When rhombohedral Sn3Ge2Te6 (R-3m) is calculated with r2SCAN+rVV10, the interband ε2 averaged over 800–2500 nm is 14. When ZnIn2Sn (P4/mmm) is calculated with r2SCAN, the interband ε2 averaged over 800–2500 nm is 46. When tetragonal AlAgPtPd (P4mm) is calculated with r2SCAN, the interband ε2 averaged over 800–2500 nm is 22. When hexagonal cobalt ditelluride (P6_3mc) is calculated with r2SCAN+rVV10, the interband ε2 averaged over 800–2500 nm is 25.